PtMoTe4 (P-6m2), +2% biaxial strain in the (0001) plane; r2SCAN; calculated bandgap energy 0.00 eV
ordered Cd₀.₈₇₅Zn₀.₁₂₅S (P3m1, trigonal); HSE06@PBE; calculated bandgap energy 2.16 eV
Al₆Cu₂Pt (P3̄m1, trigonal); r2SCAN; calculated bandgap energy 0.00 eV
Zn₅HgSe₃Te₃ (P3m1, trigonal); PBEsol; calculated bandgap energy 0.00 eV
zirconium silicon telluride (ZrSiTe) (P4/nmm, tetragonal), (100)-plane biaxial strain: +1%, cell clamped out of plane; HSE06; calculated bandgap energy 0.00 eV
ScAuCl₄ (C2/m, monoclinic), using the AuInCl₄ cell parameters; LDA; calculated bandgap energy 1.05 eV
Nb₂Ta₂C₃ (I4/mmm, tetragonal), using the Cr₂Nb₂C₃ cell parameters; PBEsol; calculated bandgap energy 0.00 eV
Zn2SeTe (R3m); optB88-vdW; calculated bandgap energy 0.35 eV [expt.: ZnSe0.5Te0.5 (alloy, F-43m): band gap = 2.3 eV]